Y6As3TeS2 (space group C2/m), neutral As vacancy (site 1 of 2), 36-atom cell, from the pure elements by r2SCAN -> defect formation energy 4.28 eV
Fe1 Ga12 Y4 (space group Im-3m, No. 229), neutral Y self-interstitial (Y(i)), 34-atom cell, from the pure elements by GAM (remark: doubtful: it includes the strain energy of another functional's geometry) -> defect formation energy 4.74 eV
Ca1 Pt4 Sn2 Y1 (space group P-6m2, No. 187), neutral missing Sn atom (v(Sn)), 32-atom cell, from the pure elements by PET-OMat-S (machine-learned potential) -> defect formation energy 2.57 eV
Nb8 Pd1 (space group I4/mmm, No. 139), neutral missing Nb atom (v(Nb)) (8-fold site), 27-atom cell, Pd-rich by r2SCAN -> defect formation energy 2.77 eV
Ga2 S1 Te1 (space group Cm, No. 8), neutral Te-on-S antisite (Te(S)) (site 3 of 3), 36-atom cell, from the pure elements by LDA (remark: doubtful: it includes the strain energy of another functional's geometry) -> defect formation energy 0.70 eV
TiCo6Al5 (space group Cmmm), neutral Co-on-Al antisite (site 1 of 3), 36-atom cell, from the pure elements by HSE06 (remark: doubtful: it includes the strain energy of another functional's geometry) -> defect formation energy -2.35 eV
Ag1 Pt5 Si1 (space group P4/mmm, No. 123), neutral missing Si atom (v(Si)), 28-atom cell, from the pure elements by PET-OMAD-S (machine-learned potential) -> defect formation energy 3.90 eV
TiWPt2Si4 (space group P4/mmm), neutral Pt vacancy (next to 2 Pt, 8 Si and 4 W), 32-atom cell, from the pure elements by HSE06 (remark: doubtful: it includes the strain energy of another functional's geometry) -> defect formation energy 2.05 eV
TiPt6In (space group P4/mmm), neutral In vacancy, 32-atom cell, from the pure elements by MACE-MPA-0 (machine-learned potential) -> defect formation energy 2.27 eV
zirconium monophosphide (space group R3m, No. 160), neutral missing P atom (v(P)) (site 2 of 2), 28-atom cell, P-rich by HSE06 (remark: doubtful: it includes the strain energy of another functional's geometry) -> defect formation energy 4.03 eV
Ge4 Ir1 Rh3 (space group Pm, No. 6), neutral Ge-on-Ir antisite (Ge(Ir)), 32-atom cell, from the pure elements by r2SCAN -> defect formation energy 1.31 eV
Co4 Ir5 (space group I4/mmm, No. 139), neutral N interstitial (N(i)), 27-atom cell, from the pure elements by r2SCAN (remark: not the ground state) -> defect formation energy 1.42 eV
Al2 Cu1 Ir1 (space group Fm-3m, No. 225), neutral Ir-on-Cu antisite (Ir(Cu)), 32-atom cell, from the pure elements by r²SCAN+rVV10+SOC -> defect formation energy -1.59 eV
As7 B3 Ga4 (space group Cm, No. 8), neutral missing Ga atom (v(Ga)) (site 1 of 4), 42-atom cell, from the pure elements by PBEsol (remark: doubtful) -> defect formation energy 1.35 eV
Cr6 In1 Si1 (space group Pm-3, No. 200), neutral missing Si atom (v(Si)), 32-atom cell, from the pure elements by r2SCAN -> defect formation energy 4.04 eV
Cu1 Mn2 Rh9 (space group P4/mmm, No. 123), neutral Cu-on-Mn antisite (Cu(Mn)), 48-atom cell, from the pure elements by PET-OMat-S (machine-learned potential) -> defect formation energy 0.88 eV
La8 Sb5 Si1 (space group I-4, No. 82), neutral N interstitial (N(i)), 28-atom cell, from the pure elements by HSE06 (remark: doubtful: it includes the strain energy of another functional's geometry) -> defect formation energy -1.58 eV
Ir4 Mg3 Zr1 (space group P4/mmm, No. 123), neutral missing Mg atom (v(Mg)) (site 1 of 3), 32-atom cell, from the pure elements by GAM (remark: doubtful: it includes the strain energy of another functional's geometry) -> defect formation energy 3.59 eV
As7 Ga2 In6 Sb1 (space group Cm, No. 8), neutral Sb-on-In antisite (Sb(In)) (site 3 of 6), 48-atom cell, from the pure elements by LDA (remark: doubtful: it includes the strain energy of another functional's geometry) -> defect formation energy 1.82 eV
Se1 Te2, neutral missing Te atom (v(Te)) (3-fold site) in a sheet, 48-atom cell, Se-rich by PET-OMat-S+D3(BJ) (machine-learned potential) -> defect formation energy 0.85 eV
Pd1 Sr1 Te1 (space group P6_3/mmc, No. 194), neutral missing Pd atom (v(Pd)), 24-atom cell, from the pure elements by PBEsol -> defect formation energy 0.15 eV
Hf3 Se4 Te2 (space group P3m1, No. 156), neutral missing Se atom (v(Se)) (site 1 of 4), 36-atom cell, from the pure elements by r²SCAN+D3(BJ) -> defect formation energy 4.53 eV
V2O5 (space group Fdd2), neutral H interstitial, 28-atom cell, O-rich by SCAN+rVV10 (remark: doubtful: it includes the strain energy of another functional's geometry) -> defect formation energy -0.33 eV
Hf2 Se3 Te1 (space group P3m1, No. 156), neutral missing Hf atom (v(Hf)) (site 3 of 4), 36-atom cell, from the pure elements by r2SCAN (remark: doubtful: it includes the strain energy of another functional's geometry) -> defect formation energy 4.76 eV
Cd3 K2 P4 Sn1 (space group P1, No. 1), neutral Cu interstitial (Cu(i)), 30-atom cell, from the pure elements by PET-MAD-S 1.6 (machine-learned potential) -> defect formation energy 1.00 eV
Ba2 Ga3 Mg6 (space group P31m, No. 157), neutral missing Ga atom (v(Ga)), 33-atom cell, from the pure elements by PBEsol -> defect formation energy 0.86 eV
tin arsenide (space group I4mm, No. 107), neutral As-on-Sn antisite (As(Sn)), 32-atom cell, Sn-rich by PBEsol -> defect formation energy 0.62 eV
Ta5Sb4 (space group I4/m), neutral Ta vacancy (13-fold site), 27-atom cell, Sb-rich by PBEsol -> defect formation energy 1.60 eV
Ir3Cu (space group P4/mmm), neutral Ir-on-Cu antisite, 32-atom cell, Cu-rich by HSE06 (remark: doubtful: it includes the strain energy of another functional's geometry) -> defect formation energy 0.09 eV
Ga1 In1 N3 Sc1 (space group C2, No. 5), neutral In-on-Ga antisite (In(Ga)) (site 2 of 2), 36-atom cell, from the pure elements by HSE06 (remark: doubtful: it includes the strain energy of another functional's geometry) -> defect formation energy 0.67 eV
D019 Co3Pt (space group P63/mmc), neutral Co vacancy, 24-atom cell, Pt-rich by LDA (remark: doubtful: it includes the strain energy of another functional's geometry) -> defect formation energy 2.13 eV
MgScCu2Ga2 (space group P-3m1), neutral Mg vacancy, 36-atom cell, from the pure elements by SevenNet-l3i5 (machine-learned potential) -> defect formation energy 1.47 eV